First-principles data

Crystal & Space group & Method & Electron effective mass [m0] \\
\hline
vacancy-ordered double perovskite Rb2PdCl6 & Fm-3m & LDA+SOC & 0.65 \\